First-principles data

1. amorphous SiO2 with 4.1 OH per nm², reaction O-H* + SiH3(nBu) → O-SiH2(nBu)* + H2 (SiH3(nBu) = butylsilane), 1.45 nm² cell: HSE06-D3(BJ)//r²SCAN+rVV10 (remark: r2SCAN+rVV10 missed its lab check on barriers; one patch of a glass that a learned potential made; the slab has a lower form) activation barrier from the adsorbed state 1.62 eV, TS energy relative to separated reactants 0.78 eV
2. InGaZnO$_{4}$ in a low-density amorphous state at 5.24 g/cm³, Ga atom (bonded to 4 O; 3.60 Å from the defect) at an O vacancy (charge +2; the missing O was bonded to 1 In, 1 Ga and 1 Zn; nearest metals In at 2.2 Å, Zn at 2.2 Å, Ga at 2.8 Å, Zn at 3.1 Å and In at 3.5 Å): LAK on r²SCAN geometries (remark: such values missed their lab check; a learned potential made the glass; includes a lasting rearrangement of the glass) nuclear quadrupole coupling constant C_Q of ⁷¹Ga 11.2 MHz